Calculated properties

According to DFT-PBEsol, Cu2Ge [Fm-3m, #225] has a formation energy of 0.13 eV/atom.
At the DFT-HSE06 level, B2VW2 [P4/mbm, #127] shows a formation energy of -0.60 eV/atom.
According to DFT (LDA), Pd2Tl3 [P-3m1] has a formation energy of -0.18 eV/atom.
According to DFT-HSE06, CZr6 [P-31m, #162] has a formation energy of -0.28 eV/atom.
According to r²SCAN-L, HfNSnZr [P-6m2, #187] has a formation energy of -1.11 eV/atom.
At the DFT-PBEsol level, Ga2SSe2 [Imm2, #44] shows a formation energy of -0.59 eV/atom.
At the optB86b-vdW level, Cu5PdV2 [C222, #21] (remark: not the ground state; doubtful: it includes the strain energy of another functional's geometry) shows a formation energy of 0.11 eV/atom.
At the DFT-HSE06 level, CrFe2Pd2 [I4/mmm] (remark: doubtful) shows a formation energy of 0.07 eV/atom.
According to DFT-HSE06, Ti2BC [Amm2] has a formation energy of -0.82 eV/atom.
At the DFT-HSE06 level, Ga3MoZn3 [R-3m, #166] (remark: doubtful: it includes the strain energy of another functional's geometry) shows a formation energy of -0.07 eV/atom.
According to GAM, LiRuF6 [P312] has a formation energy of -2.10 eV/atom.
According to DFT-HSE06, C2CaFe2La [Imma, #74] has a formation energy of 0.32 eV/atom.
According to DFT-r2SCAN, Ba2SnPbO6 [R3] has a formation energy of -2.10 eV/atom.
According to DFT-HSE06, Ge3La2Ni4Zn [P-4m2, #115] has a formation energy of -0.66 eV/atom.
According to DFT-PBEsol, Cd6S2SeTe3 [P1, #1] has a formation energy of -0.48 eV/atom.
According to PET-OMat-S (machine-learned potential), Sn2PbSi [I-42d] has a formation energy of 0.19 eV/atom.